Calculated properties

HSE12s run on CaZn3Ge2 in C2/m finished: computed energy band gap = 0.00 eV
HSE12s run on Li2CaI4(110) in C2/m, 17.3 Å thick film finished: computed energy band gap = 4.96 eV
HSE run on ZrIr2Si, (001) film, about 10 Å thick (on the ordered crystal's own axes), with Ru for the outermost Ir finished: computed energy band gap = 0.00 eV
HSE run on Ag5Cu in Cm finished: computed energy band gap = 0.00 eV
HSE run on TiMoC(110) in I41md, 6.0 Å thick film finished: computed energy band gap = 0.00 eV
GGA-PBEsol run on KTcO3(001) in P21/m, 19.6 Å thick film finished: computed energy band gap = 0.89 eV
HSE run on Ba2Au6AgZn in C2/m, (010) surface, 13.8 Å film finished: computed energy band gap = 0.00 eV
GGA-PBEsol run on Pb2SnS3(010) in Pmmn, 12.4 Å thick film finished: computed energy band gap = 0.97 eV
PBEsol+DMFT run on FePd3Ni2 in P2/m finished: computed energy band gap = 0.00 eV
HSE run on LaYBi2(11-20) in R-3m, 11.3 Å thick film finished: computed energy band gap = 0.00 eV
LDA run on ScSbO4 in Cmmm finished: computed energy band gap = 1.67 eV
HISS run on BiAs3Se6(100) in P21/m, 21.9 Å thick film finished: computed energy band gap = 1.00 eV